Computed values

Calculations on a (001) film of TaMo (about 11 Å thick ({110} on the underlying cubic axes)) with r2SCAN yield an E$_{vac}$ − E$_{F}$ of 4.8 eV.
With r2SCAN, we obtain for Nb3Si2 (P4/mbm) a ΔE$_{f}$ of -0.7 eV atom⁻¹.
Calculations on a (001)-oriented YScPd surface (Pnma) (8.3 Å film) with r2SCAN yield an E$_{vac}$ − E$_{F}$ of 2.8 eV.
Calculations on SrBi$_{2}$HfS$_{5}$O (P1) with AM05 yield a computed energy band gap of 1.7 eV.
With r2SCAN, we obtain for Sc$_{4}$Rh$_{8}$Zn$_{2}$CdGa (I4/mmm) a mass per unit volume of 8.965 g/cm3, a mean nearest-neighbour (NN) spacing of 2.677 Å, a lattice parameter a of 6.254 Å, a c-axis lattice parameter of 12.46 Å, an average distance from Ga to its 8 nearest neighbors of 2.655 Å and an average distance from Cd to its 8 nearest neighbors of 2.783 Å.
Calculations on a neutral Al-on-In antisite (site 1 of 2) in In2AlN3 (P63mc) (48-atom cell) with r²SCAN+D3(BJ)-ATM yield a computed max. energy gap near E$_{F}$ of 0.903 eV and a computed HOMO-LUMO energy gap ΔE$_{HL}$ of 0.903 eV.
Calculations on WMoS$_{2}$Te$_{2}$ (P2/m) with r²SCAN+D3(BJ) yield a computed energy band gap of 0.3 eV.
Calculations on Li$_{3}$AgHg$_{2}$Si$_{2}$Se$_{8}$ (P1) with PET-MAD-S 1.6 (machine-learned potential) yield an incompressibility of 38 GPa.